Calculated properties

Task: estimate the DFT-r2SCAN result for iridium (space group Fm-3m) (under (001)[100] shear, all other stress components relaxed) (remark: not checked against measurements; approximate; only a few wavevectors were tested).
Answer: σ_true at first loss of stability (by phonon softening) 25.7 GPa and critical engineering shear strain γ_c for the first lattice instability 11.6 %

Task: estimate the DFT-r2SCAN result for tungsten disilicide (space group I4/mmm) (C11b-type structure, fully relaxed shear deformation in the (001)[100] system) (remark: not checked against measurements; approximate; only a few wavevectors were tested).
Answer: σ_true at first loss of stability (by phonon softening) 38.9 GPa and critical engineering shear strain γ_c for the first lattice instability 21.7 %